Simulation summary

CrFe3 (Pm-3n) by DFT-PBEsol (remark: doubtful) → formation energy from the elements 0.0 eV atom⁻¹
TaO (I-4m2) by DFT-HSE06 (remark: doubtful: it includes the strain energy of another functional's geometry) → formation energy from the elements -1.3 eV atom⁻¹
ZrSeHBr (R3m) by rev-vdW-DF2 → formation energy from the elements -1.3 eV atom⁻¹
NaInGeS4 (I-4) by PBEsol+D3 → formation energy from the elements -0.8 eV atom⁻¹
FePd4Co4 (C2/m) by PET-OMat-S (machine-learned potential) → formation energy from the elements 0.0 eV atom⁻¹
Y5TiZn6 (Immm) by r²SCAN+D3(BJ) (remark: doubtful: it includes the strain energy of another functional's geometry) → formation energy from the elements -0.3 eV atom⁻¹
C14H10P2 (P2_1/c) by r²SCAN+D3(BJ) → formation energy from the elements 0.0 eV atom⁻¹
HfCuSi2 (P4/nmm) by MS2 (remark: doubtful: it includes the strain energy of another functional's geometry) → formation energy from the elements -0.4 eV atom⁻¹
ordered Ga0.6Al0.4As0.8Sb0.2 (Cm) by LAK (remark: doubtful: it includes the strain energy of another functional's geometry) → formation energy from the elements -0.4 eV atom⁻¹
Cd3ZnS2Te2 (Pm) by DFT-r2SCAN → formation energy from the elements -0.7 eV atom⁻¹
Zr5TaSiC3 (P3m1) by PET-OMat-S (machine-learned potential) → formation energy from the elements -0.5 eV atom⁻¹
Be2Zn2STe3 (R3m) by DFT-HSE06 → formation energy from the elements -0.6 eV atom⁻¹
MgZrCoRh (P-42m) by DFT-PBEsol → formation energy from the elements -0.4 eV atom⁻¹
La2Au6Zn (P-3m1) by DFT-PBEsol → formation energy from the elements -0.6 eV atom⁻¹
TaMoIr6 (P-6m2) by DFT-r2SCAN → formation energy from the elements -0.6 eV atom⁻¹
CaC2 (P4_2/mnm) by WC (remark: doubtful: it includes the strain energy of another functional's geometry) → formation energy from the elements 0.1 eV atom⁻¹ [experiment: CaC2 (tetragonal, I4/mmm): formation enthalpy = -14.1 kcal/mol]
Sc6Bi2P (P-62m) by SCAN+rVV10 → formation energy from the elements -0.9 eV atom⁻¹
IrNiSi (P4/nmm) by SevenNet-l3i5 (machine-learned potential) → formation energy from the elements -0.6 eV atom⁻¹
RbBe4As2P (C2/m) by TM → formation energy from the elements -0.2 eV atom⁻¹
YCsO2 (P6_3/mmc) by DFT-HSE06 → formation energy from the elements -2.5 eV atom⁻¹
Nb2BiO6 (C2/m) by DFT-r2SCAN → formation energy from the elements -2.4 eV atom⁻¹
Cr3Te4 (R-3) by BEEF-vdW (remark: doubtful: it includes the strain energy of another functional's geometry) → formation energy from the elements -0.1 eV atom⁻¹
MgGe2 (R-3m) by DFT-HSE06 → formation energy from the elements 0.0 eV atom⁻¹
Mn2CuNiSe4 (P-42m) by WC (remark: doubtful: it includes the strain energy of another functional's geometry) → formation energy from the elements -0.2 eV atom⁻¹
Rb2Ag2SnSe4 (C222) by WC (remark: doubtful: it includes the strain energy of another functional's geometry) → formation energy from the elements -0.6 eV atom⁻¹
ordered Hf0.8Zr0.2Ir (P4/mmm) by PET-OMat-S (machine-learned potential) → formation energy from the elements -0.9 eV atom⁻¹
WMoS4 (Cmm2) by r²SCAN+D3(BJ) → formation energy from the elements -1.0 eV atom⁻¹
ordered Zr0.25Ti0.75V2N (I4mm) by DFT-r2SCAN → formation energy from the elements -1.0 eV atom⁻¹
NaCl-type HgSe, initially I4/mmm by MS2 → formation energy from the elements -0.1 eV atom⁻¹ [experiment: HgSe (sphalerite, F-43m): formation enthalpy = -58.6 kJ/mol]
Ta2SiSeTe (P3m1) by rev-vdW-DF2 → formation energy from the elements -0.4 eV atom⁻¹
Y3GaSe2 (C2/c) by PET-OMat-S (machine-learned potential) → formation energy from the elements -1.4 eV atom⁻¹
Mo3VS2Se6 (Pm) by r²SCAN+D3(BJ) → formation energy from the elements -0.8 eV atom⁻¹